Calculated properties

hybrid DFT (HSE06) gives Sr3MgOs2O9 in P-3m1 a calculated bandgap of 2.44 eV.